## MnRh2O4 (Fd-3m), species: O2
r²SCAN+U results
−ΔE_rxn for O2 uptake: 2.78 eV per molecule
O2 uptake by weight in the first reaction step: 7.4 %